Calculated properties

compound & symmetry & system & method & remark & density of electronic states g(E) within roughly 0.4 eV on either side of the Fermi level [states/eV per atom] \\
\hline
monoclinic MoRuRhCo & Pm & - & vdW-DF2 & - & 0.827 \\
monoclinic Ba2Pd6BSb & C2/m & - & DFT-r2SCAN & doubtful: the average over energy may be far from the value at the Fermi level itself, and can even change the other way & 0.479 \\
hexagonal molybdenum mononitride & P63/mmc & - & r²SCAN+SOC & - & 0.408 \\
cubic LiNiH3 & Pm-3m & Vac(Ni)^0, cell size N_atoms = 40 & DFT-HSE06 & - & 0.114 \\
tetragonal AuSnBi2 & P4/nmm & Sb(Bi) (5-fold site), 1/16 substitution & DFT-r2SCAN & - & 0.507 \\
tetragonal NiCu2Si & I-4m2 & Vac(Ni)^0, cell size N_atoms = 32 & DFT (LDA) & - & 0.407 \\
monoclinic Ir4Rh & C2/m & Ag(Rh), 1/6 substitution & DFT-HSE06 & - & 0.761 \\
TaNbWSi6 & Fmm2 & - & DFT-r2SCAN & - & 0.239 \\
L12 VCo3 & - & Ga(Co), 1/24 substitution & DFT-PBEsol & - & 0.954 \\
Mg3PtPd2 & P4/mmm & Li substituting for Pd, 5.56% Li & DFT-PBEsol & - & 0.267 \\
rhombohedral As3Se2 & R-3m & - & rVV10 & - & 0.491 \\
monoclinic Nb2ZrVB3 & Cm & - & DFT (LDA) & - & 0.528 \\
trigonal Zr6AlTe2 & P31m & Te(i)^0, cell size N_atoms = 27 & DFT-r2SCAN & - & 0.664 \\
TiRuNiAl & Pmmm & - & DFT-PBEsol & - & 0.678 \\
tetragonal ScPdIn5 & P4/mmm & - & DFT-r2SCAN & - & 0.377 \\
Lu4PdAuCu2 & Pm & - & vdW-DF-cx & - & 0.662 \\